Simulation summary

Zr3N (space group P6_322) was studied in r²SCAN (remark: doubtful: the average over energy may be far from the value at the Fermi level itself, and can even change the other way), where its density of states N(E) averaged over approximately EF ± 0.2 eV equals 0.527 states/eV per atom.
Within WC, SrCaAu2Ga2 (space group P-3m1) is found to have a density of states N(E) averaged over approximately EF ± 0.2 eV of 0.535 states/eV per atom.
Zn3In (space group P6_3/mmc) was studied in r²SCAN, where its density of states N(E) averaged over approximately EF ± 0.2 eV equals 0.323 states/eV per atom.
Within LDA, Ta2VMoGa2 (space group P-4m2) is found to have a density of states N(E) averaged over approximately EF ± 0.2 eV of 0.397 states/eV per atom.
Within rVV10, TiCu3Zn4 (space group P4/mmm) is found to have a density of states N(E) averaged over approximately EF ± 0.2 eV of 0.514 states/eV per atom.
NbRh2Hg (space group I4/mmm) was studied in HSE12, where its density of states N(E) averaged over approximately EF ± 0.2 eV equals 0.318 states/eV per atom and its Fermi-surface average of vF equals 7.362 10⁵ m/s.
La2P (space group Pnnm) was studied in HSE12s, where its density of states N(E) averaged over approximately EF ± 0.2 eV equals 1.093 states/eV per atom, its G_VRH equals 19.96 GPa, its E_VRH equals 51.32 GPa, its Poisson's ratio from the Hill-averaged bulk and shear moduli equals 0.285, its longitudinal sound velocity vl (polycrystalline) equals 3.617 km/s and its vt (polycrystal) equals 1.982 km/s.
Within HSE06, Ba2ZnAl7 (space group P-4m2) (remark: doubtful) is found to have a density of states N(E) averaged over approximately EF ± 0.2 eV of 0.245 states/eV per atom.
Within GGA-PBEsol, PtCu (space group P4/nmm) (same cell size and shape as PtAu) is found to have a density of states N(E) averaged over approximately EF ± 0.2 eV of 0.949 states/eV per atom, a Fermi-surface average of vF of 3.776 10⁵ m/s, a direction-averaged Drude plasma frequency of 5.867 eV, a free-carrier plasma energy in the ab plane of 6.558 eV, a direction-averaged resistivity scaling figure of merit (ρ0λ) of 8.563 10⁻¹⁶ Ω m² and a basal-plane ρλ of 7.006 10⁻¹⁶ Ω m².
Pt3Ni2Au (space group P4/mmm) (at 7.5 GPa) was studied in GGA-PBEsol, where its density of states N(E) averaged over approximately EF ± 0.2 eV equals 1.255 states/eV per atom, its DOS spin polarization near EF equals -33.60 % and its maximum site-projected spin moment equals 0.672 μ_B.
Within rev-vdW-DF2, TiTaSb (space group I4/mmm) is found to have a density of states N(E) averaged over approximately EF ± 0.2 eV of 0.644 states/eV per atom.
InAl3N3Sb (space group Pm) was studied in LDA, where its density of states N(E) averaged over approximately EF ± 0.2 eV equals 0.160 states/eV per atom.